DFT results

Q: What does transition-state theory on rev-vdW-DF2//r2SCAN+rVV10 give for the reaction GeH2(g) → GeH2* (addition to dangling bonds; the Ge atom bridges the two sites) at neighbouring atoms of two dimers in one row (bare Si and bare Si) on clean Si(001)-2×1 (2.36 nm² cell) (remark: r2SCAN+rVV10 missed its lab check on barriers; a barrierless path may exist; a lower path may exist; a state with two lone dangling bonds may have a lower, spin-polarized form)?
A: The log10 of the surface reaction rate constant in s⁻¹, starting from the adsorbed state, at 400 °C is 6.8, the log10 of the surface reaction rate constant in s⁻¹, starting from the adsorbed state, at 600 °C is 8.2, the log10 of the surface reaction rate constant in s⁻¹, starting from the adsorbed state, at 800 °C is 9.0 and the log10 of the surface reaction rate constant in s⁻¹, starting from the adsorbed state, at 1000 °C is 9.6.

Q: What does transition-state theory on RPBE//r2SCAN+rVV10 give for the etch step (*O)3Si(CH3) + HF(g) + NH3(g) → (*O)2SiF(CH3) + *OH + NH3(g) (HF breaking the Si-O back bond, with NH3 as the proton's relay) on a-SiO<sub>2</sub> with 4.1 Si-CH<sub>3</sub> groups/nm² (at the Si atom initially coordinated to three O at 1.61, 1.64 and 1.66 Å and one C at 1.84 Å, breaking the 1.66 Å bond, 1.45 nm² supercell) (remark: r2SCAN+rVV10 missed its lab check on barriers; may include the release of crowding strain; one patch of a glass that a learned potential made; one site of one small amorphous model)?
A: The log10 k (k in s⁻¹, reaction from the adsorbed state, 25 °C) is 1.9, the log10 k (k in s⁻¹, reaction from the adsorbed state, 250 °C) is 6.0 and the log10 k (k in s⁻¹, reaction from the adsorbed state, 600 °C) is 8.2.

Task: estimate the transition-state theory on rev-vdW-DF2//r2SCAN+rVV10 result for the reaction Si3H8(g) → SiH(SiH3)2* + H* (dissociative adsorption) at the two atoms of one dimer (bare Ge and bare Ge) on bare Si(001)-2×1 surface (periodic surface cell, 2.36 nm²) (remark: r2SCAN+rVV10 missed its lab check on barriers).
Answer: log10 of the surface reaction rate constant in s⁻¹, starting from the adsorbed state, at 800 °C 9.1 and log10 of the surface reaction rate constant in s⁻¹, starting from the adsorbed state, at 1000 °C 9.5